Simulation summary

SiAs (P-3m1) by the RPA on parting layers (on PBEsol's orbitals, with r²SCAN+D4's spacing and relaxation) => RPA exfoliation energy 15.8 meV/Å²
Tl6SeS2 (P31m) by the RPA on parting layers (on PBEsol's orbitals, with r²SCAN+rVV10's spacing and relaxation) => RPA exfoliation energy 21.2 meV/Å²